Simulation summary

Crystal, Symmetry, System, Theory, Remark, Result
Ba2Ga2O5, Pbca, -, r2SCAN, -, calculated band gap 3.76 eV
PtTe2, P-3m1, -, r2SCAN+rVV10, -, calculated excess of a free layer's least direct gap over its band gap 0.54 eV; depth of a free layer's highest filled level below the vacuum's 4.91 eV; step in the vacuum level across a free layer 0.00 eV; calculated excess of a free layer's band gap over the crystal's 0.78 eV; net moment of a free layer 0 μB per nm²
orthorhombic ZrNiIr, Imma, slab: large, RPBE, +3.65 eV and +2.92 eV on other faces, adsorption energy of C less that of O by RPBE 2.961 eV
Nb2SeF14, P21/c, (110) surface, r2SCAN+rVV10, -, surface energy 0.14 J/m²
Rb8Li8Mg7NiO16, Cm, -, r2SCAN, -, shear modulus 26 GPa; Young's modulus 67 GPa
Hf6NiSb2, P-62m, "(10-10) surface, no spin", PBEsol, -, surface energy 1.81 J/m²
cubic BaNb₂O₆, Fm3̄m, -, HSE06, -, formation energy -2.86 eV per atom
monoclinic Mg₃₁Ru₃₂PbP₃₂, Cm, -, r2SCAN, -, net magnetic moment 0.00 μB per atom